tetragonal ordered Zn2SbI0.5Br0.5 in I-4 (lattice fixed to that of Zn4As2IBr) was studied in HSE, where its calculated band gap equals 2.09 eV.
monoclinic BiSb3S4Te2 in Pm was studied in HSE06+D3(BJ), where its energy of formation equals -0.24 eV/atom.
triclinic ordered NbOI0.5Br1.5 in P1 (+3% uniaxial deformation along [010]) was studied in r²SCAN+D3(BJ), where its volume equals 24.3 Å³/atom.
orthorhombic PbHgCu2S2Te2 in Fmm2 was studied in PET-MAD-S 1.6 (machine-learned potential), where its shear modulus (Hill average) equals 10.78 GPa, its Young's modulus (Hill average) equals 30.29 GPa, its Poisson's ratio (Hill average) equals 0.405, its longitudinal speed of sound in a polycrystal equals 3.175 km/s, its transverse speed of sound in a polycrystal equals 1.270 km/s and its elastic Debye temperature equals 143.6 K.